The neutral point defect Hᵢ in AgSbSn (space group F4̄3m) (supercell size: 24 atoms, reference: pure elements) was studied in DFT-PBEsol, where its ΔE_f equals 1.0 eV. The neutral point defect V(In) (site 4 of 4) in ordered In₀.₅Ga₀.₅S₀.₃₇₅Se₀.₆₂₅ (space group P3m1) (supercell size: 48 atoms, reference: pure elements) was studied in rVV10, where its ΔE_f equals 2.4 eV. The neutral point defect V(Ga) (next to 1 As and 3 P) in ordered In₀.₇₅Ga₀.₂₅P₀.₃₇₅As₀.₆₂₅ (space group P1) (supercell size: 32 atoms, reference: pure elements) was studied in DFT-PBEsol, where its ΔE_f equals 3.7 eV. A neutral Au vacancy (site 1 of 7) in Au12CuIn3 (space group Amm2) (32-atom cell, from the pure elements) was studied in DFT-PBEsol, where its ΔE_f equals 0.6 eV. The neutral point defect V(Br) (next to 1 Br) in AuBr₇Cs₂ (space group I4/mmm) (supercell size: 30 atoms, reference: pure elements) was studied in r2SCAN+rVV10, where its ΔE_f equals 1.3 eV. Within DFT-r2SCAN, the neutral point defect Pt(Mo) (site 1 of 4) in AgMo₉Pt₂ (space group P2/m) (supercell size: 24 atoms, reference: pure elements) is found to have a ΔE_f of -0.7 eV. The neutral point defect V(S) in ordered Mg₀.₂Hg₀.₈S₀.₂Te₀.₈ (space group Imm2) (supercell size: 50 atoms, reference: pure elements) was studied in SCAN+rVV10 (remark: doubtful: it includes the strain energy of another functional's geometry), where its ΔE_f equals 1.7 eV. The neutral point defect Hf(Zr) in ordered Hf₀.₅Zr₀.₅Ge (space group R3̄m) (supercell size: 28 atoms, reference: pure elements) was studied in vdW-DF3-opt1 (remark: doubtful: it includes the strain energy of another functional's geometry), where its ΔE_f equals 0.3 eV. Within SevenNet-0 (machine-learned potential), the neutral point defect Pt(Ge) (site 3 of 3) in Ge₃NiPd₄Pt (space group P1) (supercell size: 27 atoms, reference: pure elements) is found to have a ΔE_f of 1.7 eV. Within optPBE-vdW, the neutral point defect V(I) (site 2 of 2) in I₆Na₂SbTl (space group R3) (supercell size: 30 atoms, reference: pure elements) (remark: doubtful: it includes the strain energy of another functional's geometry) is found to have a ΔE_f of 2.2 eV. The neutral point defect V(Cu) (site 4 of 5) in Cu₁₀MgSr (space group Pmmm) (supercell size: 24 atoms, reference: pure elements) was studied in MACE-MPA-0 (machine-learned potential), where its ΔE_f equals 0.6 eV. The neutral point defect V(Zr) in Ge₃Ta₂Zr₃ (space group P6₃/mcm) (supercell size: 32 atoms, reference: pure elements) was studied in DFT-r2SCAN, where its ΔE_f equals 3.1 eV.